Simulation summary

[DFT (PBE)] Pb₄S₃Se (space group No. 13): heat of formation = -0.55 eV per atom
[r²SCAN+D3(BJ)] In₂TeSe (space group No. 156): heat of formation = -0.54 eV per atom